- slab model of the orthorhombic Pca21 Hf0.5Zr0.5O2 (101) surface (free-standing, 8 cation layers), polarized along c, alternating planes of hafnium and zirconium, ion pairs added at 1 per 37 Å², Cl⁻ on the positive face and H⁺ on the negative face: PBEsol on r2SCAN+rVV10 geometries (remark: not checked against measurements; sensitive to the arrangement of H) vacuum level (VL) offset of the +P face with respect to the −P face 1.27 eV
- slab model of the orthorhombic Pca21 HfO2 (001) surface (free-standing, 6 cation layers), P along c, 1 Cl⁻ added to the P+ surface and 1 H⁺ to the P− surface per 26 Å²: LDA on r2SCAN+rVV10 geometries (remark: not checked against measurements; sensitive to the arrangement of H) vacuum level (VL) offset of the +P face with respect to the −P face 0.35 eV
- slab model of the orthorhombic Pca21 ZrO2 (111) surface (free-standing, 5 cation layers), c as polar axis, positive polar surface functionalized with NH2⁻ and negative one with H⁺, areal density 1 per 46 Å² each: r2SCAN+rVV10 (remark: not checked against measurements; sensitive to the arrangement of H) vacuum level (VL) offset of the +P face with respect to the −P face 0.05 eV, ionization energy shift with respect to the bare film (referenced to the bulk band edge, average of both faces) -0.94 eV